DFT results

Pd3Ti on amorphous SiO2 by r2SCAN meta-GGA (remark: a learned potential made the glass) => effective gate work function φm,eff 4.43 eV, workfunction of the detached gate metal 4.49 eV, rigid work of separation 0.596 J/m2
Au3Hf gate on a-Al2O3 by r2SCAN meta-GGA (remark: a learned potential made the glass; this method failed a lab check: effective work function on HfO₂) => effective gate work function φm,eff 4.36 eV
MoTc gate on a-HfO2 by r2SCAN meta-GGA (remark: a learned potential made the glass; this method failed a lab check: effective work function on HfO₂) => effective gate work function φm,eff 4.00 eV
Ti gate on a-SiO2 by r2SCAN meta-GGA (remark: a learned potential made the glass) => effective gate work function φm,eff 3.74 eV, workfunction of the detached gate metal 3.54 eV, rigid work of separation 3.26 J/m2
AuSb gate on a-ZrO2 by r2SCAN meta-GGA (remark: a learned potential made the glass; this method failed a lab check: effective work function on HfO₂) => effective gate work function φm,eff 4.68 eV
SnZr on amorphous SiO2 by r2SCAN meta-GGA (remark: a learned potential made the glass) => effective gate work function φm,eff 4.21 eV, workfunction of the detached gate metal 4.20 eV, rigid work of separation 0.455 J/m2
AuBi gate on a-ZrO2 by r2SCAN meta-GGA (remark: a learned potential made the glass; this method failed a lab check: effective work function on HfO₂) => effective gate work function φm,eff 4.36 eV
AuZr gate on a-ZrO2 by r2SCAN meta-GGA (remark: a learned potential made the glass; this method failed a lab check: effective work function on HfO₂) => effective gate work function φm,eff 3.71 eV
Be3Hf on amorphous ZrO2 by r2SCAN meta-GGA (remark: a learned potential made the glass; this method failed a lab check: effective work function on HfO₂) => effective gate work function φm,eff 3.67 eV
AuPd on amorphous HfO2 by r2SCAN meta-GGA (remark: a learned potential made the glass; this method failed a lab check: effective work function on HfO₂) => effective gate work function φm,eff 5.08 eV
MoZr on amorphous ZrO2 by r2SCAN meta-GGA (remark: a learned potential made the glass; this method failed a lab check: effective work function on HfO₂) => effective gate work function φm,eff 3.80 eV
Bi3Ba gate on a-Al2O3 by r2SCAN meta-GGA (remark: a learned potential made the glass; this method failed a lab check: effective work function on HfO₂) => effective gate work function φm,eff 3.55 eV